DFT results

formula	case	theory	remark	ground-state Hf partial charge from intrinsic atomic orbitals [e]
amorphous SiO2 capped with amorphous HfO2	Hf atom (bonded to 1 H at 1.80 Å and 5 O at 2.05 to 2.31 Å; bonded to the added H; 1.0 Å into the amorphous HfO2 from the interface) at interstitial H (charge -1; 0.5 Å into the amorphous SiO2 from the interface) in a stack	HSE	one small model of the interface; includes a wider rearrangement of the stack	1.45
amorphous Al2O3 capped with amorphous HfO2	Hf atom (bonded to 6 O at 2.02 to 2.54 Å; 2.1 Å from the defect's centre; 4.7 Å into the amorphous HfO2 from the interface) at an O vacancy (charge +1; spin moment 1 μB; 3.1 Å into the amorphous HfO2 from the interface) in a stack	HSE	one small model of the interface	1.46